{"formula": "hexagonal AlB2P3", "sg": "P63mc", "case": "Ga-on-B substitution (site 2 of 2), on 1 of 16 sublattice sites", "xc": "DD-r²SCANH", "computed widest gap near the Fermi level [eV]": 1.044, "computed gap between filled and empty levels [eV]": 1.044}
{"formula": "In6N3PAs2", "sg": "P31m", "xc": "HSE06", "computed band gap [eV]": 0.00}
{"formula": "WSnS4", "case": "Al-on-Sn substitution in a sheet, on 1 of 6 sublattice sites", "xc": "r²SCAN", "remark": "doubtful: the result may have an error that comes from the set-up or the analysis", "mean distance from the doped site to its 6 nearest neighbours [Å]": 2.483}
{"formula": "orthorhombic Al2VO5", "sg": "Cmcm", "case": "(010) slab, slab thickness = 9.3 Å", "xc": "PBEsol", "surface energy [J/m2]": 1.10}
{"formula": "RuZn2Si", "case": "film, in (10-10) orientation,, ~10 Å thick, indexed on the ordered crystal's axes, outermost Ru replaced by Co", "xc": "r²SCAN", "remark": "doubtful", "density of states within about 0.2 eV of the Fermi level [states/eV per atom]": 0.396}
{"formula": "tetragonal Ag2Cu", "sg": "P4/nmm", "case": "(100) slab, slab thickness = 9.9 Å", "xc": "PBEsol", "density of states within about 0.2 eV of the Fermi level [states/eV per atom]": 0.301}
{"formula": "Y2Pt9Ag", "sg": "P4/mmm", "case": "neutral Pt-on-Y antisite, 24-atom cell, from the pure elements", "xc": "MACE-MPA-0 (machine-learned potential)", "formation energy [eV]": 4.24}
{"formula": "BaAuAl6", "sg": "P4/mmm", "xc": "HISS", "density of states within about 0.4 eV of the Fermi level [states/eV per atom]": 0.213}
{"formula": "hexagonal GaAl2C", "sg": "P63/mmc", "case": "(10-10) slab, slab thickness = 13.2 Å", "xc": "LDA", "remark": "doubtful: it includes the strain energy of another functional's geometry", "surface energy [J/m2]": 1.51}
{"formula": "orthorhombic GaO", "sg": "Imm2", "case": "(110) slab, slab thickness = 5.8 Å", "xc": "PBEsol", "surface energy [J/m2]": 1.93}
{"formula": "tetragonal Nb2Rh", "sg": "I4/mcm", "case": "(101) slab, slab thickness = 4.0 Å", "xc": "HSE06", "work function [eV]": 4.11}
{"formula": "monoclinic In8AlGaAs10", "sg": "Cm", "xc": "PBEsol", "energy of mixing from In4AlAs5 and In4GaAs5 in the Imm2 structure [meV/atom]": 0.221}
{"formula": "NaNiO2", "sg": "P21/c", "case": "(010) surface, 6.0 Å film", "xc": "r²SCAN+rVV10", "ionization energy [eV]": 4.33}
{"formula": "Cd3ZnS3Te", "sg": "R3m", "xc": "PBEsol", "bulk modulus [GPa]": 58}
{"formula": "orthorhombic SrN6", "sg": "Fddd", "case": "Si-on-N substitution (3-fold site), on 1 of 36 sublattice sites", "xc": "PBEsol", "net spin moment of the cell [μB]": 1, "largest spin moment on one atom [μB]": 0.186}
{"formula": "wurtzite MgTe", "sg": "P63mc", "case": "Hf substituting for Mg, 1 in 18", "xc": "PBEsol", "remark": "doubtful: the moment doesn't fit the electron count, so bands are partly filled on this k-mesh", "computed widest gap near the Fermi level [eV]": 2.287, "computed gap between filled and empty levels [eV]": 0.000, "measured": "undoped MgTe (β, wurtzite, P63mc): band gap 3.49 eV (direct)"}